Computed values

We ran r²SCAN with semicore states on an O atom (bonded to 1 In and 2 Ga at 1.85 to 2.12 Å) in amorphous In-Ga oxide (In:Ga = 1:1) (defect-free, quenched sample 5) (remark: such values missed their lab check; a learned potential made the glass) and found that its quadrupole coupling C_Q of ¹⁷O is 5.76 MHz.

We ran ωB97M-V/SMD//B3LYP-D4 on Si-Si bond cleavage in Si(SiH3)(OH)2-SiH3 (a cluster model of silicon) by OH⁻ in aqueous solution (no further explicit waters, etchant at 1 mol/L, associative path) (remark: this method missed its lab check; with so few waters the separated reactants lie too high, so the etchant seems too reactive) and found that its electronic energy of the reactant complex relative to the separated reactants is -87.8 kJ/mol, its electronic energy of the first transition state relative to the separated reactants (Si-O forms) is -42.4 kJ/mol, its electronic energy of the first intermediate relative to the separated reactants (adduct) is -88.2 kJ/mol, its electronic energy of the second transition state relative to the separated reactants (Si-Si breaks) is -85.6 kJ/mol, its electronic energy of the second intermediate relative to the separated reactants (with the bond broken and a new group on the center) is -106.2 kJ/mol and its electronic energy of the third transition state relative to the separated reactants (H transfer) is -90.1 kJ/mol.

When the elementary step Mo(CH3NCH2)* → Mo* + CH3NCH2* on the Si-terminated Mo5Si3(110) slab is calculated with RPBE//rev-vdW-DF2 (remark: this method puts whole depositions too far uphill), the reaction energy (each species adsorbed separately) is 0.03 eV.

When the band of the Si-O stretch of OH bonded to Si (mixed with the motion of the slab's own bonds; 4 modes per cell) at the reacting site before the step O-H* + SiH3(NiPr2) → O-SiH3* + HNiPr2 on OH-terminated amorphous SiO2 (4.1 OH nm⁻²) (1.5 nm² cell) is calculated with r²SCAN+rVV10 (remark: not checked against measurements; one small patch, and a learned potential made the glass), the infrared intensity (per cell, field normal to the surface) is 240 km/mol.

When a Si vacancy near the interface of Al2O3 on 4H-SiC(0001) (1.4 Å into the 4H-SiC from interface 2, the C face, (000-1), of 4H-SiC against Al2O3, at a site bonded to 4 C) is calculated with r²SCAN (remark: one site in one model; the defect moves or rebonds away from this site; includes a wider rearrangement of the stack; not converged with the cell's size; the same calculation in HSE06 missed its lab check), the transition level above valence band of 4H-SiC (+2/0) is 2.39 eV.

We ran rev-vdW-DF2 on the reaction CoH(PF3)3* → Co(PF3)3* + H* on Co(0001) (remark: this method puts whole depositions too far uphill; a bond is so stretched that an adsorbate may be little more than its pieces; a ligand is bound by another atom than usual) and found that its reaction energy (each species adsorbed separately) is -0.24 eV.

We ran LAK ΔSCF on r²SCAN geometries on a Ga atom (neighbours O at 1.81, 1.84 and 1.92 Å; H at 1.63 Å; nearest metal Zn at 2.95 Å; 1.63 Å from the defect) at an O vacancy with one H 4.1 Å away (charge +1; as H on metal; the missing O was bonded to 2 Ga and 1 Zn; the metals nearest to the vacant site are Zn at 2.0 Å, Ga at 2.5 Å, Ga at 3.3 Å, In at 3.6 Å and In at 3.7 Å) in a-InGaZnO4 (low density, 4.75 g/cc) (remark: not checked against measurements; a learned potential made the glass; includes a lasting rearrangement of the glass; without the cell's charged background, about 0.2 eV higher per unit of positive charge) and found that its core-level Ga 2p binding-energy shift (relative to its element's mean in the defect-free film) is 0.49 eV.

We ran r²SCAN on the Fe-Zr pair (Fe_Ga–Zr_Ga) in monoclinic gallium(III) oxide (in its lowest form at each charge) (remark: the supercell may bias an open shell's anisotropy; not checked against measurements) and found that its lowest principal value of the elastic dipole (positive if it expands the crystal) (charge 0) is 13.1 eV, its middle principal value of the elastic dipole (positive if it expands the crystal) (charge 0) is 13.4 eV and its highest principal value of the elastic dipole (positive if it expands the crystal) (charge 0) is 16.2 eV.